Calculated properties

DFT-HSE06 run on tetragonal Cu₂PdSc₂(1 0 0) slab (P4/mbm, #127), 13.7 Å thick film finished: density of states within about 0.2 eV of the Fermi level = 0.532 states/eV per atom